Formula & Symmetry & Method & Result \\
\hline
Ra₃Al₂Si₂ (radium aluminum silicide) & Immm & phonons alone in r2SCAN, at 300 K & mean free path of electrons at 300 K in r2SCAN 4.6 nm \\
ThNi₂Si₂ (thorium nickel silicide) & I4/mmm & r2SCAN meta-GGA & net moment 0.00 μB/atom \\